First-principles data

When InGaB3P5 (Cm, monoclinic) is calculated with MACE-MPA-0 (machine-learned potential), the enthalpy of formation is -0.1 eV/atom.
When ZnIn2S2Se2 (P1, triclinic) is calculated with HSE06, the V/N is 26 Å^3/atom.
We ran PBEsol on LaY3Ni4 (Cm, monoclinic) and found that its vL (polycrystal) is 4.064 km s⁻¹, its transverse sound velocity vt of the polycrystalline aggregate is 1.915 km s⁻¹ and its ΘD (elastic) is 237.0 K.
When NbAgRu (P6_3/mmc, hexagonal) is calculated with r2SCAN, the density of states N(E) averaged over approximately EF ± 0.2 eV is 1.114 states/eV per atom.
When In4AlAs4Sb (R3m) is calculated with PET-OMat-S (machine-learned potential), the wavenumber of the lowest-lying optical phonon at the Brillouin zone centre (negative if imaginary) is 26.58 1/cm.
When Mg6Bi2N (Fm-3m, cubic) is calculated with r2SCAN, the V/N is 20 Å^3/atom.
When MgCdGe2P4 (I-4, tetragonal) is calculated with PBEsol (remark: doubtful), the average electron effective mass is 0.17 m₀.
When SrHfN2 (P4/nmm, tetragonal) is calculated with r2SCAN, the wavenumber of the lowest-lying optical phonon at the Brillouin zone centre (negative if imaginary) is 80.44 1/cm, the κl,avg (300 K) is 7.464 W/(m K), the κph(300 K) perpendicular to the c axis is 7.890 W/(m K), the c-axis phonon thermal conductivity κph at T = 300 K is 6.612 W/(m K) and the isotropic average of the lattice thermal conductivity tensor at 300 K in the absence of isotopic disorder is 7.487 W/(m K).
We ran HSE06 on ZrScRh10 (C2/m, monoclinic) (-2.25% uniaxial strain along [100]) and found that its V/N is 14 Å^3/atom.
When Ca4Pt2FeNiN2 (I4/mmm) (+1.6% biaxial strain in the (001) plane, other dimensions held) is calculated with r2SCAN+rVV10, the density of states N(E) averaged over approximately EF ± 0.2 eV is 0.252 states/eV per atom, the spin polarization P close to the Fermi level is 60.18 % and the largest local spin magnetic moment μ_spin is 2.231 μB.
We ran LDA on BaAsO3 (R3m, rhombohedral) (remark: doubtful) and found that its harmonic average of the effective mass of holes over crystal directions is 2.253 m₀.
When Sn2Pb2SSe3 (R3m, rhombohedral) is calculated with TASK, the average electron effective mass is 0.19 m₀.